Calculated properties

[scalar-relativistic r2SCAN] Ar + Sb system (two neutral atoms in free space), lowest state found, V(r)/(Z_1Z_2e²/4πε_0r) (remark: not checked against measurements): screening function at an interatomic distance of 3.25 Å = 3.73e-05, screening function at an interatomic distance of 3.5 Å = 1.62e-05, screening function at an interatomic distance of 3.75 Å = 5.73e-06
[r²SCAN] Mo (space group Im-3m), Mo-site Zr at the energy barrier top for 1/2[1-11] shear on (110) (remark: not checked against measurements): ΔE_seg (site adjacent to the fault plane, nearest position, negative = segregation favored) = -0.298 eV, Δγ per 1% of sites (dilute random solution estimate) = -7.6 mJ/m²
[LAK on r2SCAN geometries] amorphous indium gallium zinc oxide with an atomic ratio of In:Ga:Zn = 4:1:1, In atom (with a share of the trapped electrons; neighbours O at 2.10, 2.11, 2.11, 2.15 and 2.53 Å; nearest metal In at 2.88 Å; 6.21 Å from the defect) at interstitial H (charge -1; as a hydroxyl; nearest metals Zn at 2.2 Å, In at 2.4 Å, In at 2.6 Å, Ga at 2.7 Å and Zn at 3.2 Å) (remark: such values missed their lab check, which had only other elements; a learned potential made the glass; the structure isn't a minimum in HSE06; metals trap two of the electrons, and in HSE06 such forms are almost never as stable as charge +1; includes a lasting rearrangement of the glass): ¹¹⁵In quadrupolar coupling constant C_Q = 216 MHz, asymmetry parameter η of the electric field gradient tensor = 0.38
[DD-RSH-CAM] 3R-MoS2 (space group R3m), interstitial N (remark: a lower state may be missing; this method missed its lab check): upper limit of the stable charge-state range = 0.00 e, lowest stable charge state = -1 e